reaction BC* → B* + C* on Al/Ir-terminated IrAl(110); rev-vdW-DF2; d$_{TS}$(B-C), breaking bond 2.19 Å; ν$_{imag}$ of the transition state (magnitude, slab frozen) 257 1/cm; net adsorbate charge at the transition state from Bader analysis -1.40 e; change in forward activation energy on including zero-point energy -0.06 eV
amorphous In-Ga mixed oxide with a molar In-to-Ga ratio of 3:1, Ga atom (bonded to 4 O; 3.69 Å from the defect) at interstitial H (charge -1; as a hydroxyl; nearest metals In at 2.7 Å, In at 2.7 Å, In at 2.7 Å, Ga at 2.8 Å and In at 3.2 Å); HSE06 on r2SCAN geometries (remark: such values missed their lab check; a learned potential made the glass; metals trap two of the electrons, and in HSE06 such forms are almost never as stable as charge +1; includes a lasting rearrangement of the glass); gallium-71 quadrupolar coupling C_Q 12.0 MHz
scandium ruthenium silicide ScRuSi (Pnma), crystal structure from r2SCAN, cell edges b, a, c in order of increasing length; HSE06; Fermi velocity averaged over the Fermi surface 3.49 ×10⁵ m/s
metathesis reaction ZrF$_4$ + Zn(C$_2$H$_5$)$_2$ → Zr(C$_2$H$_5$)F$_3$ + Zn(C$_2$H$_5$)F in the gas phase; PBE0-D3(BJ)//ωB97X-D3(BJ) (remark: not checked against measurements); enthalpy of reaction at 298 K 99.7 kJ/mol
single gas-phase pair of neutral Br and Tl atoms, lowest potential curve found, separated-atom asymptote set to zero; scalar-relativistic MP2 (remark: not checked against measurements; lacks spin-orbit coupling, which matters here); interatomic potential energy U(r) at r = 1.1 Å 155.8 eV; interatomic potential energy U(r) at r = 1.2 Å 100.5 eV; interatomic potential energy U(r) at r = 1.3 Å 65.44 eV; interatomic potential energy U(r) at r = 1.4 Å 42.61 eV; interatomic potential energy U(r) at r = 1.5 Å 27.41 eV; interatomic potential energy U(r) at r = 1.6 Å 17.12 eV
beta-Si$_3$N$_4$, nearest-neighbor $\mathrm{Ge_{Si}}$–$\mathrm{C_{Si}}$ pair, charge -2, C1 symmetry, local vibrational mode: the 2nd highest of 2 found about its light atoms, mostly of atoms other than the defect's C, in a phonon gap; PBEsol at r2SCAN's lattice (remark: its lab check passed, but had no case like this; further local modes may be missing; may lie within the host's longitudinal optical band); harmonic frequency ω 750 1/cm
reaction of CuI with HCOOH to form Cu(HCOO) and HI in the gas phase; PBE0-D3(BJ)//ωB97X-D3(BJ) (remark: the same calculation in ωB97M-V missed its lab check on transition metals' reaction enthalpies); enthalpy of reaction at 298 K 93.4 kJ/mol
decomposition of gaseous GeCl$_4$(NH$_3$)⁻ (loosely associated fragments) into neutral GeCl$_3$(NH$_3$) and the Cl⁻ anion; ωB97M-V//ωB97X-D3(BJ) (remark: not checked against measurements); reaction energy for dissociation at 0 K 1.81 eV
the 180° domain wall on (010) in polar orthorhombic (Pca21) Zr0.821Ce0.179O2, with the tetragonal pattern reversed and the polar layers in register, which is locally Pbca, one random arrangement of 168 sites; r2SCAN+rVV10; Zr mean bond length (domain interior) 2.169 Å; Ce mean bond length (domain interior) 2.302 Å; average zirconium bond length at the domain wall 2.165 Å
quartz (SiO$_2$) (P3$_2$21), nearest-neighbor $\mathrm{V_{O}}$–$\mathrm{Hf_{Si}}$ pair, μ$_{tot}$(q = +2) = 0 μB, μ$_{tot}$(q = +1) = 1 μB, q = +2 in a metastable atomic configuration; HSE06 (remark: one charge is never the lowest (negative U); such energies were too low in their lab check); vertical emission energy for recombination of a conduction band electron with the defect in charge state +2 2.81 eV; Franck-Condon photoionization energy for hole release from charge +2 5.02 eV
OH-terminated a-InGaZnO$_4$, 6.9 OH/nm², etch step HF(g) → F (on 1 Ga) + H (on 1 O) (HF splitting its H-F bond, starting over Ga and O), 1.16 nm^2 surface supercell; ωB97M-V//r2SCAN+rVV10 (remark: not checked against measurements; one patch of a glass that a learned potential made; the surface is metastable, as it has a lower form); ΔE$_{ads}$ before reaction (negative if bound) -0.75 eV; ΔE from the separated reactants to the product -0.87 eV
clean Ru(0001), etch step CCl4(g) → CCl3 (on 2 Ru) + Cl (on 3 Ru), where the CCl3 is held only through its Cl, with no bond from its C to the surface (CCl4 breaking its C-Cl bond), 1.01 nm^2 surface supercell; r2SCAN+rVV10 (remark: a far lower form of the product probably exists); zero-point energy correction to the reaction energy, from separated reactants to product -0.06 eV
the reaction OH* → H* + O* on Si-terminated NiSi2(111); RPBE//rev-vdW-DF2 (remark: not checked against measurements); energy of reaction with all species adsorbed separately 0.75 eV
gas-phase dissociative ionization e⁻ + Si(CH2Ph)F3 → Si(CH2Ph)F2⁺ (rearranged) + F + 2 e⁻; ωB97M-V//ωB97X-D3(BJ) (remark: not checked against measurements); thermochemical threshold at 0 K 13.69 eV
BN (F-43m), coherent twin boundary on (111), a rotation twin, under 2% tensile biaxial strain in the plane; LDA on r2SCAN geometries; −eΔφ across the fault, going toward the cation face (φ = electrostatic potential) 0.050 eV
0.463 at.% Bi-substituted Si (Fd-3m, impurity density 2.3×10²⁰ cm⁻³), neutral dopants on a regular lattice, r2SCAN cell of the dopant-free crystal, SOC off; TASK on r2SCAN geometries (remark: not checked against measurements); carrier group velocity at the Fermi surface divided by that of the pristine host band, corrected for the array's zone folding 0.92; Bloch character of the unfolded band at the Fermi energy 95 %; Bi character of the band at the Fermi surface 3.3 %; contribution of the replaced host atom to the band at the Fermi surface before doping 0.5 %
intermetallic IrSn$_4$ (Ccce), after r2SCAN structural relaxation, unit cell with c < a < b; LAK; specific Sharvin conductance, (001) plane 0.362 ×10¹⁵ S/m²; specific Sharvin conductance, (100) plane 0.371 ×10¹⁵ S/m²; specific Sharvin conductance, (010) plane 0.279 ×10¹⁵ S/m²; specific Sharvin conductance, (110) plane 0.374 ×10¹⁵ S/m²; specific Sharvin conductance, (101) plane 0.387 ×10¹⁵ S/m²; specific Sharvin conductance, (011) plane 0.368 ×10¹⁵ S/m²
bare W(110) surface versus an amorphous Si$_3$N$_4$ surface with 4.3 NH$_2$ per nm² and 4.3 NH per nm², initial uptake of tris(dimethylamino)silane after the inhibitor aniline (100 Pa; a layer with a one-molecule gap in each cell wherever it stays), P$_{prec}$ = 10 Pa; transition-state theory on rev-vdW-DF2//r2SCAN+rVV10 (no better than guessing on published processes) (remark: this method missed its lab check on sticking probabilities; first steps on ideal surfaces, not a film's selectivity; one patch of a glass that a learned potential made; the reference surface relaxed to a lower form; the slab has a lower form; this approach missed its lab check on selectivity; uptake on W(110) is rough); log10[uptake rate on W(110) / uptake rate on Si$_3$N$_4$] at 150 °C 12.9; log10[uptake rate on W(110) / uptake rate on Si$_3$N$_4$] at 250 °C 11.7; log10[uptake rate on W(110) / uptake rate on Si$_3$N$_4$] at 350 °C 10.9
a free-standing (110) film of 6 cation layers cut from non-polar orthorhombic (Pbcn) Hf0.5Zr0.5O2, indexed on a 5.0 × 5.7 × 5.2 Å cell, Hf and Zr in alternate planes, bare; r2SCAN+rVV10 (remark: not checked against measurements; the k-mesh can miss a band edge); average bulk-based EA of the two surfaces 1.72 eV
gaseous Cu(acac)(CNMe), name: (acetylacetonato)(methyl isocyanide)copper; ωB97X-D3(BJ); zero-point energy correction 4.375 eV
hydroxylated α-Al2O3(0001), with 15.3 bridging OH per nm², surface Al atom (bonded to 5 O; 1.4 Å below the adsorbate-free surface's top heavy atom) beside the adsorbed product of the step O-H* + MoCl5 → O-MoCl4* + HCl, coverage 0.73 per nm²; r2SCAN ΔSCF on r2SCAN+rVV10 geometries (remark: its lab check passed, but had no case like this; its calibration, in a metal, may not carry over; the product may have lower forms); Al 2p3/2 core-level binding energy (CLBE, from the surface's pre-adsorption vacuum level, aligned to one measured peak) 77.86 eV
HCHO* dissociation to HCO* + H* on F/Ir(111) with 13.6 F atoms/nm², cell cross-section 1.03 nm^2; rev-vdW-DF2 (remark: this method missed its lab check on clean surfaces' barriers; any barrier to entering the layer is left out); saddle-point energy with respect to the gaseous reactant -1.12 eV
H-precovered Si(001)-(2×1), reaction site excepted, with one P atom as the nearest non-bonded top-layer neighbour of like type, reaction SiHCl3(g) → SiHCl2* + Cl* (dissociative adsorption) at the two atoms of one dimer (bare Si and bare Si), P not H-terminated, 2.36 nm² slab cell; rev-vdW-DF2//r2SCAN+rVV10 (remark: not checked against measurements); adsorption energy of the reactant before it reacts (negative values mean binding) -0.39 eV; ΔE$_{rxn}$ from the separated reactants to the product -2.28 eV
β-ZrF$_4$($\bar{1}$11) surface, ligand transfer F* + Hacac → acac* + HF, which hands acac to a top Zr atom (originally bonded to 6 F), 1.80 nm^2 surface supercell; r2SCAN+rVV10; d(O–Zr) of the new bond in the product 2.07 Å